Computed values

compound  symmetry  theory  remark  heat of formation [eV/atom]
ZnMnS₂  #156  DFT (PBE)  -  -0.6
Pd₂Au₃In₂Sn₃  #10  DFT (PBE)  doubtful: it includes the strain energy of another functional's geometry  -0.1